Calculated properties

tetragonal TiPdAu (I4mm, tetragonal) (ε_biax = -0.5% in the (110) plane) was studied in HSE06, where its computed energy gap equals 0.0 eV. monoclinic ordered Sc₂Hf₀.₅Ti₀.₅Ir₃ (C2/m, monoclinic) was studied in r2SCAN+SOC, where its computed energy gap equals 0.0 eV. Within HSE06, monoclinic ordered Ba₀.₂₅Sr₀.₅Ca₀.₂₅Se (P2/m, monoclinic) is found to have a computed energy gap of 3.0 eV. GaAl2P2Sb (Imm2) was studied in HSE06, where its computed energy gap equals 1.5 eV.